Simulation summary

LAK on r2SCAN geometries gives c-Ge (Fd-3m) containing 1.4×10²¹ O atoms per cm³ on lattice sites (3.12 at.%) (periodic array of neutral dopants, at the undoped r2SCAN lattice, site symmetry mm2, no spin-orbit coupling, conduction band edge taken at L) (remark: not checked against measurements; the host is distorted throughout the cell; another form is close in energy, and other methods may prefer it; its carriers are neither clearly free nor bound; the valence band edge is ill-defined) a theoretical average in-gap impurity band energy relative to the VBM of 0.29 eV, a theoretical lowest energy of the dopant-induced band in the gap, referenced to the top of the valence band of -0.04 eV, a theoretical in-gap impurity band top (VBM = 0) of 0.76 eV, an in-gap impurity band filling of 1 %, a percentage oxygen character of the dopant-induced band in the gap of 3 % and a weight on the first coordination shell of O of the impurity band (IB) within the bandgap of 40 %.
TASK on r2SCAN geometries predicts that Si (Fd-3m) with Se on 0.781% of the Si sites (3.9×10²⁰ cm⁻³) (periodic array of neutral dopants, at the undoped r2SCAN lattice, no spin-orbit coupling) (remark: not checked against measurements; its carriers are neither clearly free nor bound) has a theoretical average in-gap impurity band energy relative to the VBM of 0.89 eV, a theoretical lowest energy of the dopant-induced band in the gap, referenced to the top of the valence band of 0.56 eV, a theoretical in-gap impurity band top (VBM = 0) of 1.00 eV, an in-gap impurity band filling of 97 %, a percentage selenium character of the dopant-induced band in the gap of 13 % and a weight on the first coordination shell of Se of the impurity band (IB) within the bandgap of 35 %.
TASK on r2SCAN geometries predicts that S-doped 4H-SiC (P6₃mc, 1.3×10²¹ cm⁻³, 2.78% of Si sites substituted) (periodic array of neutral dopants, hexagonal site beside 4 C, at the undoped r2SCAN lattice, site symmetry m, no SOC) (remark: not checked against measurements; another form is close in energy, and other methods may prefer it) has a theoretical average in-gap impurity band energy relative to the VBM of 1.24 eV, a theoretical lowest energy of the dopant-induced band in the gap, referenced to the top of the valence band of 0.96 eV, a theoretical in-gap impurity band top (VBM = 0) of 1.42 eV, an in-gap impurity band filling of 100 %, a percentage sulfur character of the dopant-induced band in the gap of 25 % and a weight on the first coordination shell of S of the impurity band (IB) within the bandgap of 39 %.
TASK on r2SCAN geometries gives Sb-doped α-Ga₂O₃ (R-3c) with 3.12% of the Ga sites substituted (1.3×10²¹ cm⁻³) (non-SOC calculation, ordered array of neutral impurities, host at its undoped r2SCAN lattice constants) (remark: not checked against measurements) a theoretical average in-gap impurity band energy relative to the VBM of 2.90 eV, a theoretical lowest energy of the dopant-induced band in the gap, referenced to the top of the valence band of 2.72 eV, a theoretical in-gap impurity band top (VBM = 0) of 2.95 eV, an in-gap impurity band filling of 100 %, a percentage antimony character of the dopant-induced band in the gap of 35 % and a weight on the first coordination shell of Sb of the impurity band (IB) within the bandgap of 54 %.